First-principles data

PBEsol on r²SCAN+rVV10 geometries gives N impurity replacing O at the 180° DW on (100) in the polar o-phase (Pca2_1) of Hf$_{0.5}$Zr$_{0.5}$O$_{2}$ (with the tetragonal pattern reversed and the polar layers in register, cations ordered in planes that alternate along c, charge -1, defect at (0.25, 0.25, 0.25) of the non-polar parent's cell, 4-fold O site, one defect per 51 Å² of wall, wall moving with oxygen crossing the cation plane) (remark: not checked against measurements; a lower state, in which the wall leaves or distant rows reverse, isn't counted; uncorrected for its images' field, which can attract the wall) a ΔE‡ of the domain-wall step through the defect, easier direction of 0.036 eV and an energy barrier for the DW to step through the point defect, hard direction of motion of 0.177 eV.

r²SCAN on r²SCAN+rVV10 geometries predicts that Mg_Al substitutional defect at the 180° DW on (11$\bar{2}$0) in wz-AlN (the armchair inversion boundary, charge -1, one defect per 107 Å² of wall, wall moving held flat) (remark: not checked against measurements; uncorrected for its images' field, which can attract the wall) has a ΔE‡ of the domain-wall step through the defect, easier direction of 1.944 eV, an energy barrier for the DW to step through the point defect, hard direction of motion of 1.944 eV, an overall energy barrier for the domain wall to pass the defect, easier direction of 2.095 eV and a maximum cumulative energy rise as the domain wall passes the defect, harder direction of 2.095 eV.